Within MACE-MPA-0 (machine-learned potential), rhombohedral RbMgP₃O₆ (#146) (remark: without LO-TO splitting) is found to have a highest-frequency Γ mode without LO–TO splitting of 995 cm⁻¹. Within LDA, rhombohedral RbLi₂PBr₆ (#148) is found to have a cell volume per atom of 29 Å^3/atom.